First-principles data

Within r2SCAN, Ga2PdBaGe in I4mm is found to have an incompressibility of 68 GPa. Li2CoO2 in P-3m1 was studied in r2SCAN, where its incompressibility equals 125 GPa. Zn2PdBa3 in Pnma was studied in r2SCAN, where its incompressibility equals 15 GPa. Sc6SbSe4 in Cmcm was studied in r2SCAN+rVV10, where its incompressibility equals 84 GPa.